Simulation summary

According to PBEsol on r2SCAN+rVV10 geometries, an unsupported 6-cation-layer (001) slab cleaved from ferroelectric o-Hf0.5Zr0.5O2 (Pca21) (polar axis c, Hf and Zr in alternate planes, 1×2 cell, with 2 × (OH⁻ added on the positive face and H⁺ added on the negative face), doped with 1 N for O and 1 F for O per 53 Å² cell, dopants in the middle layers) (remark: not checked against measurements) has a solution energy (taking up HF and NH3 and giving off H2O) of 1.661 eV per N.
According to one-shot HSE06 on r2SCAN+rVV10 orbitals and geometries, an unsupported 6-cation-layer (001) slab cleaved from ferroelectric o-HfO2 (Pca21) (polar axis c, 1×2 cell, with 2 × (OH⁻ added on the positive face and H⁺ added on the negative face), doped with 2 N for O and 1 O vacancy per 52 Å² cell, dopants in the outermost cation layer at the polarization's negative face) (remark: not checked against measurements) has a solution energy (taking up NH3 and giving off H2O) of 1.768 eV per N.